We ran r²SCAN on Bi7Sb (space group R3m) and found that its energy of mixing from Bi and Sb in the R-3m structure is -0.364 meV/atom.
When BiSb (space group R3m) is calculated with PET-OMAD-S (machine-learned potential), the energy of mixing from Bi and Sb in the R-3m structure is -8.834 meV/atom.